DFT results

Crystal; Symmetry; System; Functional; D(E) averaged from about 0.4 eV below to about 0.4 eV above E_F [states/eV per atom]
Rh4Ag5; I4/mmm; -; SOGGA; 1.266
La3Zn2Ga; Cmmm; -; HSE06; 0.775
SrCuNiP2; I-4m2; Ag(Ni), substituted fraction x = 1/5; PBEsol; 0.280
MgZr4Cu; P4/mmm; Al(Mg), substituted fraction x = 1/4; BLYP; 0.917